MgAg2SiTe4 in I-42m by HSE06 -> hole mass (harmonic mean over directions) 0.295 m_e
Ca5Ir3S6O6 in #189 by SevenNet-l3i5 (machine-learned potential) -> shear modulus (Hill average) 18.94 GPa, Young's modulus (Hill average) 51.75 GPa, elastic constant C11 65.53 GPa, elastic constant C12 57.01 GPa, elastic constant C13 44.19 GPa, elastic constant C33 201.7 GPa